First-principles data

Formula  Symmetry  System  Functional  Remark  Result
Ba2Se3 (110) surface  I41md  6.4 Å thick film  HSE  -  computed bandgap energy 2.0 eV
SrIn2N2 (11-20) surface  P63/mmc  5.2 Å thick film  r²SCAN  -  nearest-neighbor distance averaged over all atoms 2.184 Å; distance between the top and bottom atomic planes of the slab 3.921 Å; minimum atomic pair distance r_min 2.064 Å
La3Au4Sn2 (010) surface  C2/m  7.0 Å thick film  GGA-PBEsol  -  surface energy per unit area 1.2 J/m^2
MnPt12In3  P4/mmm  neutral antisite Mn on the In sublattice (site 2 of 2), 32 atoms per supercell, pure elements as reference  r²SCAN  doubtful: it includes the strain energy of another functional's geometry  formation enthalpy -0.4 eV
K3LaBr6  R-3  (11-20) surface, 4.1 Å film  SOGGA  -  CBM depth below vacuum 3.2 eV
ZrTi4  I4/m  -  EAM (force field)  -  bulk modulus K 98 GPa
SrAuP  I-4m2  -  GGA-PBEsol  -  density of states within about 0.4 eV of the Fermi energy 0.232 states/eV per atom
LaYCu2O4 (11-20) surface  P-3m1  7.3 Å thick film  r²SCAN  -  surface energy per unit area 0.8 J/m^2
CsCrSe2  R3m  -  r2SCANh  -  largest single-site spin moment (m_max) 3.211 μ_B
Sr3GeO  Imma  Bi substituting for Ge, 1 in 8  SevenNet-l3i5 (machine-learned potential)  -  substitution energy E_sub -0.9 eV
TiPtS3Se  P3m1  Sb dopant on a S site (site 3 of 3), 1-in-12 replacement  rVV10  -  density of states within about 0.4 eV of the Fermi energy 0.329 states/eV per atom
La3TiPd12  P4/mmm  -  r²SCAN  -  lattice constant a 4.134 Å; lattice parameter c 16.45 Å